{"compound": "O vacancy with added N near the amorphous ZrO2/amorphous Al2O3 interface", "system": "0.1 Å deep in a-Al2O3, measured from interface 1", "method": "HISS", "remark": "one site in one model; a metastable level in HSE06; includes a wider rearrangement of the stack; the same calculation in HSE06 missed its lab check", "transition level above valence band of amorphous ZrO2 (0/-1) [eV]": 2.91}
{"compound": "near-interfacial V_O defect containing 2 added H atoms, a-ZrO2 on a-SiO2", "system": "1.2 Å deep in a-ZrO2, measured from interface 1", "method": "DFT (r2SCAN)", "remark": "one site in one model; a metastable level in HSE06; the passivant doesn't stay bonded at the defect; the same calculation in HSE06 missed its lab check", "transition level above valence band of amorphous ZrO2 (+3/+2) [eV]": 1.17}